First-principles data

## monoclinic CrGaSe3 (space group #11)
r2SCAN+rVV10 results
calculated Eg (monolayer): 1.04 eV

## monoclinic SnCaI4 (space group #10)
HSE results
calculated Eg (monolayer): 3.12 eV